Calculated properties

1. elementary step HCHO* → CH2* + O* on CH3-covered Ru(0001) with 5.9 preadsorbed CH3 per nm², surface cell area 1.02 nm²: harmonic transition-state theory on RPBE//rev-vdW-DF2 (remark: any barrier to entering the layer is left out) base-10 logarithm of the reaction probability per incident gas molecule at 300 °C, if not blocked by the layer -8.2
2. elementary step HCOOH* → CHOH* + O* on N(CH3)2-covered Mo(110) with 4.5 preadsorbed N(CH3)2 per nm², surface cell area 1.12 nm²: harmonic transition-state theory on rev-vdW-DF2 (remark: this method missed its lab check on clean surfaces' barriers; the layer rearranges into a higher form than its reference, and a lower one may exist; any barrier to entering the layer is left out) base-10 logarithm of the reaction probability per incident gas molecule at 300 °C, if not blocked by the layer 0.0